- Pt₈Bi₂Te (P4/mmm), at a pressure of 3 GPa: LDA density of states within about 0.4 eV of the Fermi energy 0.422 states/eV per atom
- spinel CoNi₂S₄, at a pressure of 4 GPa: PBE density of states within about 0.4 eV of the Fermi energy 0.476 states/eV per atom
- Mn₃InC (Pm3̄m), ferromagnetic (111) planes stacked antiferromagnetically: AM05 density of states within about 0.4 eV of the Fermi energy 0.957 states/eV per atom, largest local magnetic moment (spin contribution) 1.628 Bohr magnetons, energy difference ΔE with respect to the ferromagnetically initialised state 18.93 meV per Mn atom
- TaSi₅C₆ (P3m1), (112̄0) biaxial strain, ε = -1.6%: LAK density of states within about 0.4 eV of the Fermi energy 0.139 states/eV per atom
- NbW₃S₈ (Cm): r2SCAN+D3(BJ) density of states within about 0.4 eV of the Fermi energy 0.283 states/eV per atom
- InGaNAs (Cm): PBEsol density of states within about 0.4 eV of the Fermi energy 0.143 states/eV per atom
- NaWOH₃ (P1̄): WC density of states within about 0.4 eV of the Fermi energy 0.240 states/eV per atom
- CoPdSi4 (R-3m), -3% uniaxial strain along [0001]: AM05 (remark: doubtful: the average over energy may be far from the value at the Fermi level itself, and can even change the other way) density of states within about 0.4 eV of the Fermi energy 0.220 states/eV per atom
- Ni₄B₃ (Pnma): r2SCAN density of states within about 0.4 eV of the Fermi energy 0.326 states/eV per atom
- NbW₃Se₆Te₂ (Pm), +1.6% uniaxial deformation along [010], cell otherwise fixed: optB88-vdW (remark: doubtful) density of states within about 0.4 eV of the Fermi energy 0.272 states/eV per atom
- CrGa₄ (C2/m), (001) biaxial strain, ε = -1%: LDA density of states within about 0.4 eV of the Fermi energy 0.491 states/eV per atom, largest local magnetic moment (spin contribution) 2.854 Bohr magnetons
- C16 Al₂Cu: LDA density of states within about 0.4 eV of the Fermi energy 0.335 states/eV per atom